- Si2STe2Se in Cm, monoclinic: GW (G₀W₀@r2SCAN) theoretical band-gap energy 2.37 eV
- 9R Cu: r2SCAN (remark: doubtful: the k-mesh, or the interpolation on it, may be too coarse) basal-plane linear expansion coefficient α⊥ at 300 K 14.04 ×10⁻⁶ K⁻¹, c-axis coefficient of thermal expansion (CTE) at 300 K 15.19 ×10⁻⁶ K⁻¹; vs experiment: Cu (cubic, Fm-3m): linear thermal expansion coefficient = 17 10⁻⁶/K (298 K); Cu (phase not stated): linear thermal expansion coefficient = 16.5 10⁻⁶/K (mean, mostly over 0-100 C)
- Y3As2Bi in P-3m1, +0.8% biaxial strain in the (0001) plane: r2SCAN volume per atom 27.1 Å³/atom
- In4GaBAs6 in C222, orthorhombic: PET-OMat-S (machine-learned potential) (remark: without LO-TO splitting) ω_max(Γ) 471 cm⁻¹
- ZrAu5Sb in P4/mmm, tetragonal, using the ZrPt5Sb cell parameters: HSE06 theoretical band-gap energy 0.00 eV
- Zr5Cr in P4/mmm, tetragonal: PBEsol net spin moment 0.19 μB per atom
- In2Se in R-3m, on the lattice of In2S: PET-MAD-S 1.6 (machine-learned potential) (remark: without LO-TO splitting) ω_max(Γ) 150 cm⁻¹
- SnHf2SiO8 in Cmmm, orthorhombic: PET-OMAD-S (machine-learned potential) lowest zone-center optical phonon frequency (negative if imaginary) 74.68 cm⁻¹, mean κ_lat (T = 300 K) 16.09 W m-1 K-1, isotopically pure lattice thermal conductivity κ_pure at 300 K, averaged over x, y and z 16.26 W m-1 K-1
- CaMn2As2 in P21/m, monoclinic: HSE06 (remark: doubtful: it relaxed to a cell whose proportions differ from the given one's by over 8%) largest on-site spin moment 4.606 μ_B
- CdHg2ZnSTe3 in Amm2: r2SCAN volume per atom 31.1 Å³/atom
- Cr2Pd in P4/nmm, tetragonal, P = 2 GPa: PBEsol (remark: without LO-TO splitting) ω_max(Γ) 331 cm⁻¹
- BaGa2Al4 in Cmmm: r2SCAN b-axis lattice constant 14.94 Å, density ρ 4.332 g/cm^3, mean distance to the closest neighbouring atom 2.757 Å
- Rh3Al in P63/mmc: PBEsol E_form -0.46 eV/atom
- ZrAsSe in Immm, orthorhombic: PBEsol volume per atom 19.9 Å³/atom
- Ti3Co2Ir3 in P-62m, -3.6% uniaxial strain along [0001]: HSE06 volume per atom 13.2 Å³/atom
- MgSrNF in R3m, rhombohedral: LDA (remark: doubtful: it relaxed to a cell whose proportions differ from the given one's by over 8%) E_form -2.10 eV/atom